Cu3 S2 Te2 Ti1 in Cmm2, no. 35 was studied in DFT (PBEsol), where its elastic Debye temperature θ_D equals 225.3 K.
Within PET-OMAD-S (machine-learned potential), ordered InSb0.6As0.4 in C2, no. 5 is found to have an elastic Debye temperature θ_D of 204.6 K.
TaAuZn2 in Fm-3m was studied in DFT (PBEsol), where its elastic Debye temperature θ_D equals 202.5 K.
Within DFT (PBEsol), RbTaSICl3 in P1 is found to have an elastic Debye temperature θ_D of 116.2 K.
Ga1 I1 O6 Ra1 in P312, no. 149 was studied in DFT (PBEsol), where its elastic Debye temperature θ_D equals 340.6 K.
Within MACE-MPA-0 (machine-learned potential), K1 La1 Rb1 S2 Te2 Y1 in P2/m, no. 10 is found to have an elastic Debye temperature θ_D of 214.2 K.
Within optPBE-vdW, AgZn2AlTe4 in I-42m is found to have an elastic Debye temperature θ_D of 198.3 K.
Within DFT (PBEsol), Ca1 In2 Te4 in I-4, no. 82 is found to have an elastic Debye temperature θ_D of 109.2 K.